Computed values

When gaseous Mo(NtBu)(NMe2)2⁻ (doublet, anion of: (tert-butylimido)bis(dimethylamido)molybdenum) is calculated with ωB97X-D3(BJ), the ZPVE is 7.829 eV. When the reaction Hf(HCOO)2* + 2 F* → Hf vacancy + HfF2(HCOO)2(g) at a top Hf atom (originally bonded to already come out onto the surface, 6.3 Å from its site, and has 6 F) on F-terminated m-HfO2(-111) (18.3 F nm⁻²) (in a rebuilt form of the surface, 1.31 nm² cell) is calculated with rev-vdW-DF2//r2SCAN+rVV10 (remark: not checked against measurements; the surface has many rebuilt forms, and lower ones may exist; the surface is metastable, as it has a lower form), the ΔE_des of the etch product is 3.11 eV. When the formation of [In(HPO4)(H2O)5]⁺ and H2O from [In(H2O)6]³⁺ and HPO4²⁻ in aqueous solution (ligand, in any protonation state: phosphate) is calculated with DLPNO-CCSD(T)/CBS//B3LYP-D4 plus ωB97M-V/SMD solvation with no outer waters (remark: the same calculation in ωB97M-V/SMD missed its lab check; the method's mean absolute error on like measurements is 9.5 log units), the log₁₀ K_bind (25 °C) is 22.6. We ran ωB97X-D3(BJ) on the addition reaction MoOF4 + SiH4 → MoH(SiH3O)F4 in the gas phase and found that its molar reaction entropy Δ_rS at T = 298 K and p = 1 bar is -134.0 J/(mol K) and its reaction zero-point energy change ΔE_ZPE is 11.3 kJ mol⁻¹. When an In atom (bonded to 5 O; 3.70 Å from the defect) at interstitial H (charge -1; as a hydroxyl; nearest metals Ga at 2.4 Å, In at 2.8 Å, In at 3.0 Å, In at 3.1 Å and In at 3.1 Å) in amorphous In-Ga-Zn oxide (In:Ga:Zn = 10:1:1) is calculated with r2SCAN meta-GGA (remark: such values missed their lab check, which had only other elements; a learned potential made the glass; metals trap two of the electrons, and in HSE06 such forms are almost never as stable as charge +1; includes a lasting rearrangement of the glass), the ¹¹⁵In NMR quadrupolar coupling parameter C_Q is -160 MHz and the EFG asymmetry parameter η is 0.17. When OH adsorbed on Al/Ir-terminated IrAl(110) is calculated with r2SCAN+rVV10//rev-vdW-DF2 (remark: the same calculation in rev-vdW-DF2 missed its lab check), the formation energy referenced to gas-phase H2O and H2 is -0.68 eV. We ran r2SCAN with HSE06 band edges on the P_{Ga} defect in zinc blende GaAs (with the pure elements as reservoirs) (remark: not checked against measurements) and found that its energy of defect formation with the Fermi level at the gap centre is 2.71 eV and its defect charge state q (E_F at midgap) is 1 e. We ran a collision-limit estimate on r2SCAN-D4//PBE0-D3(BJ) on the gas-phase reaction [LuEt3]2 → 2 LuEt3 (remark: not checked against measurements) and found that its upper-bound log10 k(p→∞) at 200 °C, with k in s⁻¹ is -4.1, its upper-bound log10 k(p→∞) at 300 °C, with k in s⁻¹ is 0.0 and its upper-bound log10 k(p→∞) at 400 °C, with k in s⁻¹ is 2.9. When the gas-phase electron-impact dissociative ionization SiF2BrI + e⁻ → Br⁺ + SiF2I + 2e⁻ is calculated with B2GP-PLYP-D3(BJ)//ωB97X-D3(BJ) (remark: not checked against measurements), the 0 K thermochemical limit for the reaction is 15.62 eV. We ran rev-vdW-DF2 on O at a subsurface interstitial site of the Al/Ni-terminated NiAl(110) surface (1.4 O atoms/nm², most stable site up to 2.15 Å deep) and found that its height of O relative to the top atomic plane of the clean surface is -1.49 Å, its nearest-neighbor O–Al distance is 1.82 Å, its nearest-neighbor O–Ni distance is 1.94 Å and its net Bader charge of O is -1.48 e. We ran ωB97M-V//ωB97X-D3(BJ) on the gas-phase dissociative electron attachment e⁻ + SiCl2(NEt2) → SiCl2⁻ + NEt2 (remark: not checked against measurements) and found that its 0 K thermochemical limit for the reaction is 1.02 eV. When the recoil ejection of Ag from the surface of bare Ag(111) slab (kick along the outward normal to the Ag atom, which has 9 Ag-Ag bonds to the surface and is outermost, 0.86 nm² cell at 0 K) is calculated with r2SCAN meta-GGA, the mean length of its Ag-Ag bonds to the surface (before the kick) is 2.89 Å, the pre-kick Bader charge of the kicked Ag is -0.02 e and the average net atomic charge (Bader) per Ag atom bonded to it before the recoil is applied is -0.01 e. When the band of the twist of NH2 bonded to Hf and Si (the higher in wavenumber of 2 such; one mode per cell) at the reacting site after the step N-H* + HfCl4 → N-HfCl3* + HCl on α-cristobalite SiO2(101) slab bearing 4.9 NH2 per square nanometer of surface (1.6 nm² cell) is calculated with r2SCAN+rVV10 (remark: not checked against measurements; one of several forms of this termination; the product may have lower forms), the IR intensity per cell with the field normal to the surface is 9.7 km/mol. When N on C's site next to interstitial H in 4H-SiC (space group P63mc) (4H polytype, charge 0, on the C site with 4 Si at 1.89 Å, atom: Si with 1 H at 1.66 Å, 3 C at 1.89 to 1.96 Å and 1 N at 1.93 Å, 1.7 Å from the defect) is calculated with PBEsol ΔSCF on r2SCAN geometries (remark: such values missed their lab check; the frozen core may make Si's shifts 10 to 20% too large), the silicon 2p core-electron binding energy minus its value at the same site in the defect-free lattice is 0.39 eV and the Si 2p BE shift referenced to the mean over Si sites in the pristine host is 0.41 eV. When the O adatom on the Si-terminated NiSi2(111) surface (2.0 O atoms/nm², most stable site) is calculated with rev-vdW-DF2, the lowest of the three vibrational frequencies of O (host atoms fixed) is 167 cm-1, the O local vibrational mode (LVM) frequency, middle of three, host frozen is 240 cm-1 and the wavenumber ν̃ of the highest of three localised oxygen vibrations in a static lattice is 743 cm-1. When H loss from cyclo[C(CHCH3)CHCHCHCH]* to the surface, giving cyclo[C(CHCH2)CHCHCHCH]* + H*, on Al/Co-terminated CoAl(110) is calculated with optB88-vdW//rev-vdW-DF2 (remark: the same calculation in rev-vdW-DF2 missed its lab check), the reaction barrier measured from the adsorbed reactant is 0.41 eV and the transition-state level on the energy profile, with the gas-phase reactant as zero is -1.82 eV. When an intermediate in the gas-phase exchange of ligands between Ga(CH3)3 and BH3 to give GaH(CH3)2 and BH2CH3 (singlet, with both the old and the new bonds) is calculated with PBE0-D3(BJ)//ωB97X-D3(BJ) (remark: not checked against measurements), the enthalpy relative to the separated reactants at 298 K is -127.2 kJ mol⁻¹. When the gas-phase reaction Al(CH3CH(CH3)O)(CH3)2 + SiH3NHSiH3 → Al(N(SiH3)2)(CH3)2 + CH3CH(CH3)OH (second reactant: a molecular model of an imide bridge; surface modeled: silicon nitride) is calculated with PBE0-D3(BJ)//ωB97X-D3(BJ) (remark: not checked against measurements), the 298 K reaction enthalpy is 27.2 kJ mol⁻¹. When the gas-phase dissociative ionization e⁻ + ZnH(tBu) → ZnH⁺ + tBu + 2 e⁻ is calculated with CCSD(T)//ωB97X-D3(BJ) (remark: not checked against measurements), the 0 K thermochemical limit for the reaction is 10.61 eV. We ran harmonic transition-state theory on optB88-vdW//rev-vdW-DF2 on the reaction Al(N(CH3)2)2(Cp)* → Al(N(CH3)2)(Cp)* + N(CH3)2* on Al-terminated Al3Ta(110) (remark: the same calculation in rev-vdW-DF2 missed its lab check on barriers) and found that its log10(k_f/s⁻¹) at 200 °C is 7.1, its log10(k_f/s⁻¹) at 300 °C is 8.2, its log10(k_f/s⁻¹) at 400 °C is 8.9, its log10 of the backward rate constant in site⁻¹ s⁻¹ at 300 °C and unit coverages is 6.7 and its log10 of the reaction probability per incident gas molecule at 300 °C is 0.0. When a neutral Na atom interacting with a neutral Cs atom in vacuum (lowest electronic state found, head-on collision, by centre-of-mass energy) is calculated with scalar-relativistic MP2 (remark: not checked against measurements; the basis may hold a barely bound electron too tightly), the distance of closest approach r_0 at E = 3000 eV is 0.3512 Å. We ran r2SCAN on r2SCAN+rVV10 geometries on a proton bound to O at the 180° domain wall on (11-20) in R3c LiTaO3 (the Y wall, charge +1, defect at (0.625, 0.875, 0.25) of the non-polar parent's rhombohedral cell, one defect per 81 Å² of wall) (remark: not checked against measurements; the defect changes its form as the wall passes; uncorrected for its images' field, which can attract the wall) and found that its easier-direction activation barrier for a domain-wall step across the defect is 0.082 eV, its barrier to the wall stepping through the defect in the less favorable direction is 0.123 eV, its overall energy barrier for the domain wall to pass the defect, easier direction is 0.524 eV and its overall migration barrier of the domain wall past the defect in the harder direction is 0.575 eV. We ran rev-vdW-DF2 on an ordered monolayer of the carboxylic acid C7H6O2 (R-COOH → RCOO* + H*, R = phenyl, H* on a surface anion) on bare anatase TiO2(101) slab (5.17 molecules per nm², 2 per cell) (remark: not checked against measurements; protons moved, so the layer isn't quite the equation's product) and found that its reaction energy per molecule relative to the uncoated surface and gas-phase molecules (negative = favorable) is -1.33 eV and its area-normalised energy of reaction between the uncoated substrate and the vapour (negative when exothermic) is -6.9 eV/nm². We ran ωB97X-D3(BJ) on gaseous As(O)H2⁺ (singlet, cation of: dihydridooxoarsenic) and found that its net atomic charge of arsenic in the Hirshfeld scheme is 0.89 e, its net atomic charge of oxygen in the Hirshfeld scheme is -0.16 e and its Hirshfeld charge q(H) per atom is 0.14 e. We ran r2SCAN on r2SCAN+rVV10 geometries on intact adsorbed aniline on clean (111) surface of iridium (coverage 0.98 per nm²) and found that its adsorbate-modified work function is 3.81 eV. We ran LAK + Boltzmann transport with a constant mean free path on CuZrSi (space group Pnma) (r2SCAN structure, axes b < a < c) (remark: not checked against measurements) and found that its transverse orbital magnetoresistance ratio averaged over three axes for field times mean free path of 100 T nm is 1.5 %, its transverse orbital magnetoresistance ratio averaged over three axes for field times mean free path of 1000 T nm is 44 %, its orbital LMR at B × MFP = 100 T nm (mean of three axes) is 1.0 % and its orbital LMR at B × MFP = 1000 T nm (mean of three axes) is 27 %. When an O atom (bonded to 1 Ga and 3 Zn; 2.70 Å from the defect) at an O vacancy (charge 0; the missing O was bonded to 1 In, 1 Ga and 2 Zn; nearest metals Ga at 1.6 Å, Zn at 1.7 Å, In at 2.4 Å, Zn at 2.6 Å and Zn at 3.3 Å) in amorphous In-Ga-Zn oxide (In:Ga:Zn = 1:1:4) is calculated with r2SCAN meta-GGA (remark: such values missed their lab check; a learned potential made the glass), the C_Q(¹⁷O) is -1.82 MHz and the EFG asymmetry parameter η is 0.25. When the reaction SiH2Cl2(g) → SiHCl2* + H* (dissociative adsorption) at the two atoms of one dimer (bare Ge and bare Ge) on H-terminated Si(001)-(2×1) except at the reaction site (2.36 nm² cell) is calculated with transition-state theory on HSE06-D3(BJ)//r2SCAN+rVV10 (remark: r2SCAN+rVV10 missed its lab check on barriers), the log₁₀ of the first-order rate constant for reaction from the adsorbed state, in s⁻¹, at 800 °C is 9.8 and the log₁₀ of the first-order rate constant for reaction from the adsorbed state, in s⁻¹, at 1000 °C is 10.1. When dissociative electron capture by gaseous MoF3Cl to give MoF3⁻ and atomic chlorine is calculated with PBE0-D3(BJ)//ωB97X-D3(BJ) (remark: not checked against measurements; a ground state's spin is unsure), the 0 K thermochemical limit for the reaction is 2.12 eV. We ran r2SCAN meta-GGA on an O atom (bonded to 3 In and 1 Zn; 2.63 Å from the defect) at an O vacancy holding two H (charge +2; as one H on metal and a hydroxyl; the missing O was bonded to 4 In and 1 Zn; nearest metals Zn at 2.0 Å, In at 2.3 Å, In at 2.6 Å, In at 2.7 Å and In at 2.8 Å) in a-InZnO (In:Zn = 5:1) (remark: not checked against measurements; a learned potential made the glass; without the cell's charged background, about 0.2 eV higher per unit of positive charge; with the core hole its sign may differ) and found that its O 1s binding energy shift in the initial-state approximation, relative to the O mean in the pristine film is 0.65 eV and its initial-state ΔBE(O 1s) vs. the same atom without the defect is 0.28 eV. We ran LAK on r2SCAN geometries on an O atom (bonded to 3 In; 2.65 Å from the defect) at interstitial H (charge +1; as a hydroxyl; nearest metals In at 2.6 Å, In at 2.6 Å, In at 2.7 Å, Ga at 2.8 Å and In at 3.0 Å) in amorphous In-Ga-Zn oxide (In:Ga:Zn = 4:2:3) (remark: such values missed their lab check; a learned potential made the glass) and found that its C_Q(¹⁷O) is 5.25 MHz. When an O atom (bonded to 1 In, 2 Ga and 1 Zn; 3.85 Å from the defect) at an O vacancy (charge +2; the missing O was bonded to 1 In and 2 Ga; nearest metals In at 2.3 Å, Ga at 2.5 Å, Zn at 2.9 Å, Ga at 3.1 Å and Ga at 3.5 Å) in amorphous InGaZnO4 of low density (5.53 g/cm³) is calculated with HSE06 on r2SCAN geometries (remark: such values missed their lab check; a learned potential made the glass), the C_Q(¹⁷O) is 2.59 MHz.